{"formula": "gallium orthovanadate", "sg": "I-4", "xc": "DFT-r2SCAN", "enthalpy of formation [eV atom⁻¹]": -2.29}